(101) surface of α-cristobalite SiO2 with 4.9 Q³ silanols per nm², reaction O-H* + SnI4 → O-SnI3* + HI (first ligand exchange), periodic cell with a 1.63 nm² cross section by transition-state theory on r2SCAN+rVV10 (remark: this method missed its lab check on barriers) => log10(r/s⁻¹) per free site from the gas at 1 Torr and 100 °C -6.8, log10(r/s⁻¹) per free site from the gas at 1 Torr and 200 °C -5.7, log10(r/s⁻¹) per free site from the gas at 1 Torr and 300 °C -4.9, log10(r/s⁻¹) per free site from the gas at 1 Torr and 400 °C -4.4, lg(k/s⁻¹) for passage over the barrier from the adsorbed state at 100 °C -2.6, lg(k/s⁻¹) for passage over the barrier from the adsorbed state at 200 °C 0.3